crystal & symmetry & theory & result \\
\hline
Mo$_4$S$_3$TeSe$_4$ & Pm, No. 6 & rev-vdW-DF2 & mean distance from Te to its 3 nearest neighbours 2.708 Å; mean distance from Se to its 3 nearest neighbours 2.541 Å \\
Bi$_4$Sb$_4$Se$_6$TeS$_5$ & Pm, No. 6 & PBE+D3(BJ) & mean distance from Te to its 3 nearest neighbours 3.016 Å; mean distance from S to its 3 nearest neighbours 2.704 Å \\
Bi$_2$Sb$_2$Se$_3$Te$_2$S & Cm, No. 8 & PBE+D3(BJ) & mean distance from Te to its 3 nearest neighbours 3.059 Å; mean distance from S to its 3 nearest neighbours 2.726 Å \\
PdTa$_2$S$_4$Te$_2$ & Cm, No. 8 & PBE+D3(BJ) & mean distance from Te to its 3 nearest neighbours 2.842 Å \\